First-principles data

Q: What does a dielectric-dependent hybrid with spin–orbit coupling give for La0.5Y0.5InO3/Sr0.5Pb0.5SnO3, coherently strained to (001)-oriented Sr0.5Pb0.5SnO3 (remark: this method failed a lab check: barrier for electrons)?
A: The band offset CBM(Sr0.5Pb0.5SnO3) − CBM(La0.5Y0.5InO3) is -1.21 eV.

Task: estimate the r2SCAN+rVV10 result for BaSnO3(110) with a Rb2O(111) overlayer.
Answer: work of separation 0.571 J/m^2, smallest cross-interface atomic separation 2.85 Å and interface dipole -2.72 eV

Task: estimate the r2SCAN+rVV10 result for VFeSb(110) with a Bi2O2Se(103) overlayer.
Answer: work of separation 1.84 J/m^2, smallest cross-interface atomic separation 1.77 Å and interface dipole 0.323 eV

Q: What does r2SCAN+rVV10 give for the YF3(010) (β-YF3 type)/Ru(0001) interface?
A: The interlayer distance at the interface is 2.48 Å.

Task: estimate the r2SCAN+rVV10 result for trigonal SiO2(10-11) with a KLaTe2(11-20) overlayer, fit 3.
Answer: smallest cross-interface atomic separation 2.24 Å

Q: What does r2SCAN+rVV10 give for the NaF(001) (rock salt type)/Nb(110) interface (remark: this method failed a lab check: a work of adhesion's change between two substrates)?
A: The work of separation is 0.410 J/m^2, the work of adhesion (lesser of the work of separation and twice the metal surface energy) is 0.408 J/m^2 and the contact angle is 147 °.

Task: estimate the r2SCAN+rVV10 result for CaMg2As2(0001) with an Au(111) overlayer.
Answer: smallest cross-interface atomic separation 2.64 Å and interface dipole 1.80 eV

Task: estimate the r2SCAN+rVV10 with HSE06 band edges result for K2UO4(001) with a LiPd(10-10) overlayer (remark: this method failed a lab check: a barrier's change between two metals on one substrate).
Answer: electron injection barrier 0.757 eV and hole injection barrier 2.53 eV